α-cristobalite SiO2(101) with 4.9 single silanols per nm², C atom (in C8H21HfN2O2; bonded to 2 H, O and C; one of 2 alike) of the adsorbed product of the step O-Hf(NEtMe)3* + glycol → O-Hf(NEtMe)2(OCH2CH2OH)* + HNEtMe (earlier: Hf(NEtMe)4 binds at O-H and loses NEtMe as HNEtMe), coverage 0.61 per nm²; r2SCAN+rVV10 (remark: the product may have lower forms); bond distance R(C–H) 1.10 Å; bond distance R(C–O) 1.39 Å; bond distance R(C–C) 1.51 Å; vertical distance above the highest heavy atom of the adsorbate-free surface 3.1 Å
Si(111) surface with each outermost Si atom capped by one H atom, C atom (in C5H3F6O2; bonded to H and 2 C) of reacted hexafluoroacetylacetone (enol) (turned into C5H3F6O2 (with H from the slab, on Si)), adsorbate coverage of 0.87 per nm²; r2SCAN+rVV10 (remark: other products may be lower); bond distance R(C–H) 1.08 Å; length of the shortest carbon–carbon bond 1.34 Å; largest bonded C–C distance 1.49 Å; vertical distance above the highest heavy atom of the adsorbate-free surface 3.3 Å
bare Ru(0001), C atom (bonded to 3 H and F) of intact adsorbed CH3F, coverage 0.99 per nm²; r2SCAN+rVV10; bond distance R(C–H) 1.09 Å; bond distance R(C–F) 1.42 Å; vertical distance above the highest heavy atom of the adsorbate-free surface 3.2 Å
hydroxylated monoclinic HfO2(-111), with 2.3 terminal OH and 2.3 bridging OH per nm², C atom (in C7H9Ru; bonded to H, 2 C and Ru; one of 4 alike) of the adsorbed product of the step O-H* + Ru(EtCp)(dmpd) → O-Ru(EtCp)* + Hdmpd (dmpd = 2,4-dimethylpentadienyl), coverage 0.76 per nm²; r2SCAN+rVV10 (remark: the product may have lower forms); bond distance R(C–H) 1.08 Å; length of the shortest carbon–carbon bond 1.43 Å; largest bonded C–C distance 1.44 Å; bond distance R(C–Ru) 2.11 Å; vertical distance above the highest heavy atom of the adsorbate-free surface 2.7 Å
clean (0001)-oriented α-Al2O3 surface, C atom (bonded to H, 2 C and Zr) of intact adsorbed ZrCp(NMe2)3, adsorbate coverage of 0.73 per nm²; r2SCAN+rVV10 (remark: partly dissociated, with a bond stretched by over 18%; at best metastable, as a reacted form is lower); bond distance R(C–H) 1.09 Å; length of the shortest carbon–carbon bond 1.42 Å; largest bonded C–C distance 1.46 Å; bond distance R(C–Zr) 2.56 Å; vertical distance above the highest heavy atom of the adsorbate-free surface 3.2 Å